[LDA] cubic strontium titanate (remark: doubtful): static dielectric constant = 617 [expt.: static permittivity = 310 (cubic)]
[PBEsol] zircon-type lutetium orthovanadate: static dielectric constant = 12